DFT results

orthorhombic Nb3Ti2CN4 [Immm], -1.2% (010) biaxial strain
functional: DFT (PBEsol)
computed energy band gap: 0.00 eV